Simulation summary

Q: What does HSE06-D3(BJ)//r2SCAN+rVV10 with a CCSD(T) cluster correction give for the reaction O-Ga(NMe2)2* + NH3 → O-Ga(NH2)(NMe2)* + HNMe2 (co-reactant's ligand exchange; following O-H* + Ga(NMe2)3 → O-Ga(NMe2)2* + HNMe2; the grafted Ga is bonded to one O and one OH of the surface) on α-cristobalite SiO2(101) with 4.9 single silanols per nm² (1.63 nm² cell) (remark: r2SCAN+rVV10 missed its lab check on barriers; a barrierless path may exist; a higher saddle may lie on the way; the saddle covers only a later part of the step)?
A: The E_act (adsorbed reactants → TS) is 0.21 eV and the ΔE‡ relative to separated reactants is -0.65 eV.

Task: estimate the r2SCAN+rVV10 result for the etch step (*Ge)SiBr3 → *GeBr + SiBr2(g) (SiBr2 leaving) on Ge(111), with one H on each top Ge atom (1.25 nm² cell) (remark: this method missed its lab check on barriers; the saddle may be that of another motion).
Answer: activation energy 1.75 eV, reverse activation barrier with respect to the adsorbed final state 0.23 eV and overall activation barrier including desorption (largest uphill energy difference from any state to a later one) 2.04 eV

Q: What does HSE06-D3(BJ)//r2SCAN+rVV10 with a ωB97M-V cluster correction give for the etch step H(g) → H (on the site's own Si), with the surface's N-Si parted (the first reaction of H• near the Si-N back bond (to *NH) of (*N)2(*NH)SiF) on β-Si3N4(0001) with 6.0 F and 6.0 NH per nm² (1.50 nm² cell) (remark: r2SCAN+rVV10 missed its lab check on barriers; a lower path may exist; another bond may react more easily; semilocal DFT tends to lower or remove radicals' barriers; the saddle may be that of another motion)?
A: The E_act (adsorbed reactants → TS) is 1.77 eV, the E(TS) − E(separated reactants) is 1.77 eV, the activation energy of the reverse reaction is 0.41 eV and the overall forward barrier (maximum energy rise between any two states in reaction order) is 1.77 eV.

Task: estimate the r2SCAN+rVV10 result for the etch step (*Si)SnF3 → *SiF + SnF2(g) (SnF2 leaving; once the site has reacted with 2 F2; Sn in place of the reacting Si atom) on Si(100)-2×1 with the dangling bond of every dimer atom saturated by one F (cell area 1.18 nm²) (remark: this method missed its lab check on barriers).
Answer: activation energy 0.71 eV and overall activation barrier including desorption (largest uphill energy difference from any state to a later one) 1.26 eV

Q: What does HSE06-D3(BJ)//r2SCAN+rVV10 give for the reaction Sb(CH3)3(g) → Sb(CH3)2* + CH3* (dissociative adsorption; Sb(CH3)2 goes to the P atom and CH3 to the Ga atom) at two bonded surface atoms (bare Ga and bare P) on bare GaP(110) (cell area 1.25 nm²) (remark: r2SCAN+rVV10 missed its lab check on barriers; a higher saddle may lie on the way)?
A: The E_act (adsorbed reactants → TS) is 1.87 eV, the ΔE‡ relative to separated reactants is 0.39 eV and the reverse barrier height is 2.21 eV.